1. orthorhombic lead chloride: PBEsol calculated band gap 3.72 eV [experiment: band gap = 4.88 eV (orthorhombic, 298 K)]